We ran HSE06 (relaxed in HSE06) on a single H atom trapped in an O vacancy in low-density amorphous InGaZnO4 (5.24 g cm⁻³) (remark: a learned potential made the glass; not checked against measurements) and found that its site-to-site variation (standard deviation) of the reaction energy per H, vacancy (q = 0) filled from H2 gas to give the filled vacancy (q = +1), Fermi level at CBM is 0.37 eV and its site-to-site variation (standard deviation) of the reaction energy per H, vacancy (q = +2) filled from H2 gas to give the filled vacancy (q = +1), Fermi level at CBM is 0.49 eV.
When MoOBr2* → MoOBr* + Br* on Mo(111) is calculated with optB88-vdW//rev-vdW-DF2 (remark: the same calculation in rev-vdW-DF2 missed its lab check; the saddle has no imaginary mode on a rigid slab), the Ea from the adsorbed reactant is 0.15 eV.
When SnO2 (P42/mnm) with H on 2.08% of the O sites (1.1×10²¹ cm⁻³) (periodic array of neutral dopants, at the undoped r2SCAN lattice, no spin-orbit coupling) is calculated with r2SCAN (remark: not checked against measurements), the doping-induced valence band edge shift (aligned at the host cores) is -0.052 eV, the spectral weight PKm(k) of the valence band edge state is 95 %, the H contribution to the valence band maximum is 0.0 %, the energy shift of the bottom of the conduction band on doping, with the cores of the host atoms lined up is 0.219 eV, the CBM spectral weight is 93 % and the H character of the CBM is 2.3 %.
When a Ta interstitial defect (Ta_i) in cubic GaP (under the most favourable growth conditions for the dopant, Δμ_Ta = -1 eV relative to the elemental phase) is calculated with r2SCAN with HSE06 band edges (remark: a lower state may be missing; an unsure finite-size correction; not checked against measurements), the defect formation energy at the valence band maximum (q = +4) is 3.16 eV.
We ran r2SCAN + T-matrix and Boltzmann transport on an Er-on-Al substitution (Er_Al) in wurtzite AlN (neutral defects, 1 × 10²⁰ cm⁻³, directionally averaged) (remark: this method missed its lab check) and found that its lattice thermal conductivity at 300 K with defect scattering from the mass difference only is 125 W/mK and its κL (300 K, defect IFC perturbation only) is 191 W/mK.
We ran r2SCAN+rVV10 on dicobalt hexacarbonyl tert-butylacetylene adsorbed on Ru(0001), with a quarter layer of O in hcp hollows (2×2) (coverage 0.57 per nm², reacted: split into Co2C12H9O6 (on O and Ru) and H (on Ru), 1 C-H bond opened) (remark: not checked against measurements; other products may be lower) and found that its reactive adsorption energy from the gas (negative if exothermic) is -4.83 eV.
We ran HSE06 on r2SCAN geometries on a Ga atom (bonded to 5 O; 3.62 Å from the defect) at an O vacancy (charge +2; the missing O was bonded to 1 In and 2 Ga; nearest metals Ga at 1.9 Å, In at 2.5 Å, Ga at 2.7 Å, In at 3.4 Å and Ga at 3.5 Å) in amorphous In-Ga oxide (In:Ga = 1:1) (remark: such values missed their lab check; a learned potential made the glass; includes a lasting rearrangement of the glass; the sign means little, as η is near 1) and found that its ⁷¹Ga NMR quadrupolar coupling parameter C_Q is -12.9 MHz.
We ran PBE0-D3(BJ)/SMD//B3LYP-D4 on the aqueous cleavage of the Si-Si bond of Si(SiH3)(CH3)(OH)-SiH3 (a cluster model of silicon with carbon) by F⁻ (3 added explicit waters, c(etchant) = 1 mol/L, along the associative path) (remark: this method missed its lab check; the change with temperature is unreliable) and found that its log10 of the per-bond transition state theory rate in s⁻¹ at 80 °C in 1 M etchant is 1.3.
When the formation of AlBr* and CH3CH(CH2)CH3* from Al(CH3CH(CH2)CH3)Br* on the Al3Ti(110) surface terminated by aluminum is calculated with rev-vdW-DF2 (remark: this method puts whole depositions too far uphill), the reaction energy relative to isolated adsorbed species, without coadsorbate interactions is 0.50 eV.
When the gas-phase dissociative ionization e⁻ + GeH3(iPr) → GeH2(iPr) + H⁺ + 2 e⁻ is calculated with PBE0-D3(BJ)//ωB97X-D3(BJ) (remark: not checked against measurements), the thermochemical onset at 0 K is 17.09 eV.
We ran PBEsol on the Σ59(7-13)[11-2] symmetrical tilt boundary in an fcc Au bicrystal (remark: not checked against measurements; a lower structure may exist) and found that its work of separation per unit area is 1.96 J m-2.
When an O atom (in a molecule with no bond to the surface; bonded to S; accepting 2 H bonds from O) of intact adsorbed MeSO3H on silanol-terminated SiO2 (α-cristobalite, (101) face) with 4.9 single ≡Si–OH sites per nm² (adsorbed at an areal density of 0.61/nm²) is calculated with HSE06 ΔSCF on r2SCAN+rVV10 geometries (remark: not checked against measurements), the core-level shift (CLS) of O 1s with respect to O bound to S in the free methanesulfonic acid molecule is -0.52 eV.
When a Cl atom (in Cl3Si; bonded to Si; one of 2 alike) of reacted SiCl4 (split into Cl3Si (on Al) and Cl (on Al)) on bare Al(111) (coverage 0.91 per nm²) is calculated with PBEsol ΔSCF on r2SCAN+rVV10 geometries (remark: its lab check passed, but had no case like this; other products may be lower), the Cl 2p3/2 core-level binding energy relative to EF (calibrated against one experimental peak) is 199.34 eV.
When an O atom (bonded to 1 In and 2 Ga at 1.86 to 2.13 Å) in amorphous In-Ga-Zn-O (In:Ga:Zn = 2:1:1) (defect-free, melt-quenched sample 5) is calculated with LAK on r2SCAN geometries (remark: such values missed their lab check; a learned potential made the glass), the C_Q(¹⁷O) is 4.59 MHz.
We ran r2SCAN+rVV10 on polar orthorhombic (Pca21) Hf0.5Zr0.5O2 with Ga on 6.25% of the cation sites and F on 3.12% of the anion sites (σ = 0, single SQS configuration, Hf15Zr15Ga2O62F2) (remark: not checked against measurements) and found that its polycrystalline bulk modulus in the Hill approximation is 202 GPa and its VRH shear modulus is 103 GPa.
We ran PBEsol on a Mg interstitial defect (Mg_i) in m-ZrO2 (in the most stable geometry along its diffusion pathway) (remark: a rival form or path lies close; not checked against measurements) and found that its trace of the relaxation volume tensor for q = +2, EF at the VBM is 6.8 Å³ and its relaxation volume in charge state +2 with the Fermi level at the conduction band minimum is 8.7 Å³.
We ran r2SCAN molecular dynamics on one impact of a neutral 56 eV Ar atom on graphite(0001) (incident along the normal, aimed at a point 0.1 Å from the highest C atom, on a line that passes 0.10 Å from C at the top and 1.36 Å from C at the top, slab at 0 K) (remark: the total energy wasn't well conserved; one trajectory, not a mean) and found that its highest recoil energy among the slab's carbon atoms is 20.52 eV.
We ran HSE06 + Boltzmann transport with a constant mean free path on La3HfSb5 (P63/mcm) (r2SCAN structure) (remark: the same calculation in r2SCAN missed its lab check; without dispersion, so weakly bound layers or chains may lie too far apart; may not be converged; so anisotropic that a polycrystal's value can lie far from the mean) and found that its apparent carrier concentration from the magnitude of the mean Hall coefficient at 295 K is 0.514 ×10²² cm⁻³ and its Hall mobility per nanometre of carrier mean free path (T = 295 K) is 2.98 cm²/(V s).
We ran vdW-DF2 on NO on the bare tantalum (110) surface (coverage 0.81 per nm², reacted: split into N (on Ta) and O (on Ta), 1 N-O bond opened) (remark: the same calculation in r2SCAN+rVV10 missed its lab check; other products may be lower) and found that its reactive adsorption energy from the gas (negative if exothermic) is -8.69 eV.
When a Hf-on-B substitution (Hf_B) in cubic BAs is calculated with DD-RSH-CAM, the nearest-neighbor Hf-As distance (charge state +1) is 2.40 Å, the off-center displacement of Hf (charge state +1) is 1.06 Å, the nearest-neighbor Hf-B distance (charge state 0) is 2.38 Å, the off-center displacement of Hf (charge state 0) is 1.53 Å, the nearest-neighbor Hf-B distance (charge state -1) is 2.19 Å and the off-center displacement of Hf (charge state -1) is 1.95 Å.
We ran ωB97M-V/SMD//B3LYP-D4 on the first transition state in the aqueous oxidation of the Si-H bond of Si(SiH3)2(OH)-H (a cluster model of silicon) by HO2⁻ (3 further explicit waters, etchant at 1 mol/L, multistep oxidation; at this point: Si-O forms) and found that its Si-H Wiberg bond order (bond to the leaving group) is 0.84, its q_IAO(central Si) is 0.73 e, its leaving-hydrogen IAO charge is -0.22 e and its WBI(Si–O, forming) is 0.18.
We ran HSE06 (partly with r2SCAN force constants) + T-matrix and Boltzmann transport on a Sb-on-Si substitution (Sb_Si) in 4H-SiC (P6_3mc, no. 186) (4H polytype, Si(h) site, q = +1, no phonon-carrier scattering, directionally averaged) (remark: the same calculation in r2SCAN missed its lab check on dopants that give free carriers; the defect's scattering is probably a little low; from a small supercell, whose images affect the defect strongly) and found that its κ_lat(300 K) at a defect concentration of 1×10¹⁷ cm⁻³ is 466 W/mK, its kL (300 K, defect conc. 1e18 cm⁻³) is 433 W/mK, its kL (300 K, defect conc. 1e19 cm⁻³) is 329 W/mK and its phononic thermal conductivity at 300 K with 1 × 10²⁰ defects per cubic centimeter is 174 W/mK.
When a N interstitial defect (N_i) in wurtzite CdSe (P6_3mc, no. 186) (under the most favourable growth conditions for the dopant, Δμ_N = -1.03 eV relative to the elemental phase) is calculated with r2SCAN+rVV10 with HSE06 band edges (remark: a lower state may be missing; not checked against measurements), the defect formation energy at the valence band maximum (q = +3) is 4.51 eV, the defect formation energy at the valence band maximum (q = +2) is 4.00 eV, the defect formation energy at the valence band maximum (q = +1) is 3.77 eV, the defect formation energy at the valence band maximum (q = 0) is 4.66 eV, the defect formation energy at the valence band maximum (q = -1) is 6.13 eV and the formation energy (EF = Eg/2) is 4.57 eV.
When Mo(CO)6 adsorbed on a full inhibitor layer of benzotriazole (bound by benzotriazole + OH* → C6H4N3* + H2O; 3.6 per nm²) on amorphous Al2O3 surface with an OH density of 7.2 nm⁻² (1.11 nm² supercell, gas pressure 10 Pa) is calculated with transition-state theory on r2SCAN+rVV10 (remark: not checked against measurements; one patch of a glass that a learned potential made; the slab has a lower form; with estimated vibrations), the base-10 logarithm of the equilibrium fractional coverage of the intact adsorbate at 250 °C, without reactions is -7.5.
When an O atom (neighbours Ga at 1.86 Å (which has 5 O), Zn at 1.90 Å (4 O), Zn at 1.92 Å (3 O); 5.41 Å from the defect) at an O vacancy holding one H (charge 0; as H on metal; the missing O was bonded to 2 Ga and 1 Zn; nearest metals Zn at 1.8 Å, Ga at 1.8 Å, Ga at 2.4 Å, Ga at 3.0 Å and Ga at 3.3 Å) in amorphous GaZnO_x (Ga/Zn = 2/1) is calculated with HSE06 on r2SCAN geometries (remark: a learned potential made the glass; this form is never the stable one in HSE06), the integrated s spin density within the atom's PAW sphere is 0.007 electrons and the α minus β p-electron population in the atom's PAW sphere is 0.042 electrons.
We ran rev-vdW-DF2 on W(110) with an adlayer of N atoms (A = 1.14 nm²) (remark: the surface itself rearranges) and found that its mean formation energy per adsorbate at 14.9 per nm², against N2(g) is -1.23 eV and its mean formation energy per adsorbate at 15.8 per nm², against N2(g) is -1.09 eV.
We ran LAK + Landauer transport on the C40 NbSi2(0001) / 6.7 O atoms per nm² / C40 NbSi2(0001) junction (listed from the bottom up, close-packed rows parallel) (remark: the same calculation in r2SCAN missed its lab check on sharp joins of pure metals; an idealized interface; may not be converged) and found that its specific resistance is 7.48 fΩ m², its mean electron reflectance is 71.7 % and its G/A (Landauer) is 0.09590 ×10¹⁵ S/m².
We ran r2SCAN ΔSCF on r2SCAN+rVV10 geometries on a C atom (in CHO2; bonded to 2 O, and to Rh of the surface) of reacted HCOOH (split into CHO2 (on Rh) and H (on Rh)) on clean (111) surface of rhodium (adsorbed at an areal density of 1.01/nm²) (remark: not checked against measurements; other products may be lower) and found that its C 1s XPS chemical shift with respect to C bound to H and 2 O in gas-phase HCOOH, aligned to the vacuum level by adding the adsorbate-free surface's work function is -3.74 eV, its initial-state part of the C 1s shift (relative to C bonded to H and 2 O in gaseous HCOOH, after adding the adsorbate-free surface's work function) is 0.74 eV and its final-state (screening) part of the C 1s shift (relative to C bonded to H and 2 O in gaseous HCOOH, after adding the adsorbate-free surface's work function) is -4.48 eV.
We ran PBE0-D3(BJ)//ωB97X-D3(BJ) on the gas-phase ion-pair dissociation e⁻ + WF4(OH) → WF3(OH)⁺ + F⁻ + e⁻ (remark: not checked against measurements) and found that its thermochemical onset at 0 K is 9.77 eV.
We ran ωB97X-D3(BJ) on the product complex of the gas-phase silylation Ti(N(CH3)2)2Cl2 + SiH4 → Ti(N(CH3)2)(SiH3)Cl2 + HN(CH3)2 (multiplicity: singlet) and found that its relative entropy at 298 K and 1 bar (vs. separated reactants) is -155.4 J/(mol K) and its q_Hirshfeld (first reactant fragment) is 0.00 e.
We ran HSE06 on an I-on-S substitution (I_S) in 2H-WS2 (chemical potentials referenced to the elemental phases) (remark: not checked against measurements) and found that its formation energy (EF = Eg/2) is 2.81 eV, its favoured charge state with the Fermi energy at the middle of the band gap is 1 e, its defect formation energy at the valence band maximum (q = +1) is 2.02 eV, its defect formation energy at the valence band maximum (q = 0) is 3.18 eV and its defect formation energy at the valence band maximum (q = -1) is 4.74 eV.
When the reaction O-H* + Ti(OiPr)4 → O-Ti(OiPr)3* + iPrOH (first ligand exchange) on amorphous Ta2O5 surface with an OH density of 4.7 nm⁻² (surface supercell of 1.27 nm²) is calculated with rev-vdW-DF2//r2SCAN+rVV10 (remark: r2SCAN+rVV10 missed its lab check on barriers; one patch of a glass that a learned potential made), the activation barrier from the adsorbed state is 0.63 eV, the ΔETS with reactants at infinite separation as reference is -1.32 eV, the activation energy of the reverse reaction starting from the adsorbed products is 0.40 eV and the ΔE‡_overall, largest rise from any state to a subsequent one, desorption step included is 1.05 eV.